1. amorphous InGaZnO4 (cooled at 3 K/ps), O atom (bonded to 2 In and 1 Ga; 2.77 Å from the defect) at an O vacancy holding one H (charge +1; as H on metal; the missing O was bonded to 1 Ga and 2 Zn; nearest metals Ga at 1.5 Å, Zn at 2.0 Å, Zn at 2.6 Å, Ga at 2.9 Å and Ga at 2.9 Å): HSE06 on r2SCAN geometries (remark: such values missed their lab check; a learned potential made the glass; includes a lasting rearrangement of the glass) C_Q(¹⁷O) 4.81 MHz
2. amorphous-phase In<sub>2</sub>O<sub>3</sub>, O atom (bonded to 3 In at 2.07 to 2.13 Å) (the higher in coupling of 2 such), defect-free, melt-quenched sample 2: r2SCAN (remark: such values missed their lab check; a learned potential made the glass) C_Q(¹⁷O) 5.75 MHz, EFG asymmetry parameter η 0.25
3. the gas-phase reaction GaBr3 + H2O → GaBr2(OH) + HBr: r2SCAN-D4//ωB97M-V (remark: not checked against measurements; the saddle lies below the separated products; the barrier from the reactants' complex may be much higher) single-step enthalpy of the transition state relative to separated reactants at 298 K 27.4 kJ/mol
4. 4H-SiC (space group No. 186), H–vacancy complex (H<sub>i</sub>–V<sub>C</sub>), 4H, q = 0, Cs symmetry: r2SCAN length of the shortest H–Si bond at the defect center in a supercell of 96 lattice sites with single-k-point sampling 1.607 Å, total magnetic moment (spin contribution) 1 μB
5. an adlayer of SiH3 on Ni-terminated δ-Ni2Si(100) (axes b < a < c), 1.05 nm² cell: rev-vdW-DF2 (remark: at best metastable in rev-vdW-DF2) Φ(θ = 6.7 nm⁻²) 4.92 eV, average Bader charge per adsorbate at a coverage of 6.7 nm⁻² 0.16 e
6. NiAl (space group No. 221), free-standing (110) slab, 0.61 nm thick,, 3-atomic-layer slab, ordered O adsorption on the top side at a coverage of 8.6 × 10¹⁴ atoms/cm²: r2SCAN separation of atomic planes 1 and 2 from the top after relaxation 2.082 Å, separation of atomic planes 2 and 3 from the top after relaxation 2.012 Å
7. Si(001)-(2×1):Cl, reaction PH3(g) + Cl* → PH2* + HCl(g) (exchange with a surface group; the two bonds swap partners) at a surface Ge atom next to Ge, 2.36 nm² supercell: RPBE//r2SCAN+rVV10 (remark: not checked against measurements) binding energy before reaction (negative if bound) 0.06 eV, reaction energy after desorption of the gaseous product, relative to the separated reactants 0.27 eV, reaction energy ΔE, separated reactants → adsorbed products (before desorption) 1.34 eV
8. CdHfO<sub>3</sub> perovskite, zero-stress R3c structure, a<sub>pc</sub> ≤ b<sub>pc</sub> ≤ c<sub>pc</sub>, single domain, fixed strain, T = 0 K: LDA (remark: not checked against measurements) effective dielectric constant along the c axis over a ±1 MV/cm field range 23.7, polarization change ΔP from 0 to 1 MV/cm along the stiffer of the ±c directions 1.98 μC/cm², charged energy density at 1 MV/cm along c, in the less polarisable sense 0.98 J/cm³, field-induced polarization at 1 MV/cm along c (softer field polarity) 2.04 μC/cm², energy storage density at 1 MV/cm in the softer direction along the c axis 1.01 J/cm³
9. Be + Hf system (two neutral atoms in free space), zero of energy at infinitely separated atoms, lowest electronic state obtained: scalar-relativistic LDA (remark: not checked against measurements; lacks spin-orbit coupling, which matters here) interaction energy ΔE<sub>int</sub> at 1.3 Å 8.266 eV, interaction energy ΔE<sub>int</sub> at 1.4 Å 5.316 eV, interaction energy ΔE<sub>int</sub> at 1.5 Å 3.414 eV, interaction energy ΔE<sub>int</sub> at 1.6 Å 2.120 eV, interaction energy ΔE<sub>int</sub> at 1.8 Å 0.584 eV, interaction energy ΔE<sub>int</sub> at 2 Å -0.698 eV
10. polar orthorhombic (Pca21) ZrO<sub>2</sub> with Mg on 3.12% of the cation sites and compensating vacancies on 1.56% of the O sites, (111) film with ε<sub>xx</sub> = ε<sub>yy</sub> = +2% in the film plane, one Zr<sub>31</sub>MgO<sub>63</sub> SQS supercell, homogeneous reversal, former spacer layers carrying the polarization afterwards and former polar layers acting as spacers: r2SCAN+rVV10 (remark: not checked against measurements) transition-state energy for polarization switching, relative to the initial polar state 29.0 meV per formula unit, relative energy of the reversed state (initial state = 0, dopants not redistributed) 13.5 meV per formula unit, P<sub>sp</sub> (half the switching charge along c) 43.9 μC/cm², spontaneous polarisation normal to the film surface, P<sub>s</sub>,⊥ 25.0 μC/cm²
11. the gas-phase reaction SiCp(NMe2)3 → SiCp(NMe2)2 + NMe2: ωB97M(2)//PBE0-D3(BJ) (remark: not checked against measurements) bond dissociation enthalpy (BDE) at 298 K 410.0 kJ/mol
12. amorphous Si3N4 with 4.3 NH2 and 4.3 NH per nm², tetrakis(dimethylamido)hafnium adsorbed on a full inhibitor layer of butanal (bound by butanal → C4H8O*; 0.9 per nm²), 1.16 nm² cell, gas at 10 Pa: transition-state theory on rev-vdW-DF2//r2SCAN+rVV10 (remark: not checked against measurements; one patch of a glass that a learned potential made; the slab has a lower form; with estimated vibrations) log10 of the equilibrium fractional coverage by the intact molecule at 250 °C, ignoring reactions -12.7
13. gas-phase reaction Zn(NMe2)2 + H2S → Zn(NMe2)(SH) + HNMe2: PBE0-D3(BJ) (remark: not checked against measurements; the reactants first form a complex; the barrier from the reactants' complex may be much higher) single-step enthalpy of the transition state relative to separated reactants at 298 K -23.6 kJ/mol, entropy of activation at 298 K and 1 bar (elementary step, from separated reactants) -141 J/(mol K)
14. gas-phase dissociative ionization e⁻ + ZrCl3(OEt) → ZrCl3 + OEt⁺ (rearranged) + 2 e⁻: B2GP-PLYP-D3(BJ)//ωB97X-D3(BJ) (remark: not checked against measurements) 0 K thermochemical threshold energy 11.42 eV
15. methylated amorphous SiO2 (a model of SiOCH), with 2.8 Si-CH3 and 1.4 OH per nm², reaction O-H* + Ru(acac)2(CO)2 → O-Ru(acac)(CO)2* + Hacac (Ru(acac)2(CO)2 = bis(acetylacetonato)dicarbonylruthenium), 1.45 nm² cell, gas at 10 Pa: transition-state theory on r2SCAN+rVV10 (remark: this method missed its lab check on sticking probabilities; one patch of a glass that a learned potential made; the product can fall back, so it assumes a further step that takes 1 s; the slab may have a lower form) log10 of the net rate per site in s⁻¹ at 150 °C, for this reaction in the absence of competing ones -9.8, log10 of the net rate per site in s⁻¹ at 250 °C, for this reaction in the absence of competing ones -8.9, log10 of the net rate per site in s⁻¹ at 350 °C, for this reaction in the absence of competing ones -7.2, log10 of the net rate per site in s⁻¹ at 450 °C, for this reaction in the absence of competing ones -6.0
16. gas-phase oxidative addition Rh(C2H4)2(acac) + NH3 → RhH(C2H4)2(acac)(NH2), acac: acetylacetonate: PW6B95-D3(BJ)//ωB97X-D3(BJ) (remark: the same calculation in ωB97M-V missed its lab check on transition metals' reaction enthalpies) ΔH<sub>r</sub>(T = 298 K) 120.6 kJ/mol